Calculated properties

compound  case  method  remark  mean bond length of O bound to 4 cations (at the surface) [Å]  mean Bader charge of O bound to 4 cations (at the surface) [e]  mean bond length of OH bound to 1 cation (at the surface) [Å]  mean Bader charge of OH bound to 1 cation (at the surface) [e]  mean bond length of OH bound to 2 cations (at the surface) [Å]  mean Bader charge of OH bound to 2 cations (at the surface) [e]
unsupported 6-cation-layer (010) slab cleaved from ferroelectric o-ZrO2 (Pca21)  polar axis c, with 4 H2O taken up on each face per 27 Å² cell  r2SCAN+rVV10  not checked against measurements  2.18  -1.35  2.03  -0.66  2.16  -0.68